First-principles data

Q: What does r²SCAN give for Ni₂CoMn₂Si (#12)?
A: The mass density is 7.22 g/cm³, the energy relative to competing phases is 90 meV atom⁻¹, the cohesion energy is 4.54 eV/atom and the total DOS at the Fermi energy is 0.52 per eV per atom.

Q: What does r²SCAN give for MgSrPF (#63)?
A: The mass density is 2.93 g/cm³, the energy relative to competing phases is 233 meV atom⁻¹ and the cohesion energy is 4.02 eV/atom.

Task: estimate the r²SCAN result for Co₂WNb (#65).
Answer: mass density 11.85 g/cm³, energy relative to competing phases 109 meV atom⁻¹, cohesion energy 5.92 eV/atom and total DOS at the Fermi energy 0.60 per eV per atom

Task: estimate the r2SCAN+rVV10 result for HfYLaSe₅ (#19).
Answer: mass density 6.97 g/cm³, energy relative to competing phases 22 meV atom⁻¹ and cohesion energy 5.59 eV/atom

Task: estimate the r²SCAN result for U2Co2Al (P4/mbm).
Answer: mass density 12.01 g/cm³, energy relative to competing phases 118 meV atom⁻¹, cohesion energy 4.94 eV/atom and total DOS at the Fermi energy 0.82 per eV per atom
Experiment gives it a density of 11.85 g/cm³ (U3Si2 type, X-ray density).

Task: estimate the r²SCAN result for WNa₄Se₄S (#14).
Answer: mass density 3.81 g/cm³, energy relative to competing phases 40 meV atom⁻¹ and cohesion energy 3.50 eV/atom

Task: estimate the r²SCAN result for Ba₆Lu₄O₁₆ (#2).
Answer: mass density 6.88 g/cm³ and cohesion energy 5.70 eV/atom

Q: What does r²SCAN give for GaAuBaO₄ (#13)?
A: The mass density is 6.70 g/cm³ and the cohesion energy is 4.46 eV/atom.

Task: estimate the GGA-PBEsol result for Sn₂Fe₄NbTi (#123).
Answer: mass density 9.13 g/cm³, energy relative to competing phases 19 meV atom⁻¹ and total DOS at the Fermi energy 0.51 per eV per atom

Task: estimate the r²SCAN result for CaSeO₄ (#60).
Answer: mass density 4.05 g/cm³, energy relative to competing phases 189 meV atom⁻¹ and cohesion energy 4.29 eV/atom
In the lab, CaSeO4 (tetragonal, I41/a) shows a density of 3.93 g/cm³.

Q: What does r2SCAN+rVV10 give for SnMg₂PBr₃ (#164)?
A: The mass density is 4.15 g/cm³, the energy relative to competing phases is 33 meV atom⁻¹, the cohesion energy is 3.34 eV/atom and the total DOS at the Fermi energy is 0.07 per eV per atom.

Task: estimate the r²SCAN result for BiAuW₅ (#156).
Answer: mass density 16.78 g/cm³, energy relative to competing phases 43 meV atom⁻¹, cohesion energy 6.47 eV/atom and total DOS at the Fermi energy 0.42 per eV per atom

Q: What does r2SCAN+rVV10 give for Y₂C₃Sb (#7)?
A: The mass density is 5.15 g/cm³, the energy relative to competing phases is 80 meV atom⁻¹, the cohesion energy is 6.37 eV/atom and the total DOS at the Fermi energy is 0.23 per eV per atom.

Task: estimate the r²SCAN result for Mn₂CsSbBr₂ (#63).
Answer: mass density 4.16 g/cm³ and cohesion energy 3.06 eV/atom

Task: estimate the r2SCAN+rVV10 result for RuTeSe₅ (#2) (non-spin-polarized).
Answer: mass density 6.26 g/cm³, cohesion energy 3.33 eV/atom and total DOS at the Fermi energy 0.338 per eV per atom

Q: What does r²SCAN give for MoMn2C (C2221)?
A: The mass density is 7.52 g/cm³, the energy relative to competing phases is 70 meV atom⁻¹, the cohesion energy is 4.95 eV/atom and the total DOS at the Fermi energy is 0.45 per eV per atom.

Task: estimate the r²SCAN result for Ti2FeCoSi (Imm2).
Answer: mass density 5.85 g/cm³, energy relative to competing phases 210 meV atom⁻¹, cohesion energy 5.06 eV/atom and total DOS at the Fermi energy 0.75 per eV per atom

Task: estimate the r²SCAN result for MoWBeMgN₄ (#160).
Answer: mass density 8.23 g/cm³, energy relative to competing phases 51 meV atom⁻¹ and cohesion energy 5.73 eV/atom

Task: estimate the r2SCAN+rVV10 result for CoMgS₂ (#160).
Answer: mass density 3.02 g/cm³, energy relative to competing phases 94 meV atom⁻¹ and cohesion energy 4.24 eV/atom

Task: estimate the r²SCAN result for Mn₃VTiZr (#186).
Answer: mass density 6.42 g/cm³, energy relative to competing phases 11 meV atom⁻¹, cohesion energy 4.28 eV/atom and total DOS at the Fermi energy 0.66 per eV per atom

Task: estimate the r2SCAN+rVV10 result for Ge2SeS (P21/m).
Answer: mass density 4.82 g/cm³, energy relative to competing phases 46 meV atom⁻¹ and cohesion energy 3.69 eV/atom

Q: What does r2SCAN+rVV10 give for Ta₂AgYTe₆ (#2)?
A: The mass density is 7.69 g/cm³, the energy relative to competing phases is 53 meV atom⁻¹, the cohesion energy is 4.56 eV/atom and the total DOS at the Fermi energy is 0.38 per eV per atom.

Task: estimate the r²SCAN result for ZnGeSiO₅ (#146).
Answer: mass density 4.55 g/cm³, energy relative to competing phases 104 meV atom⁻¹ and cohesion energy 5.16 eV/atom

Q: What does rev-vdW-DF2 give for K₂Sb₂Te₃ (#166)?
A: The mass density is 4.06 g/cm³, the energy relative to competing phases is 280 meV atom⁻¹ and the total DOS at the Fermi energy is 0.75 per eV per atom.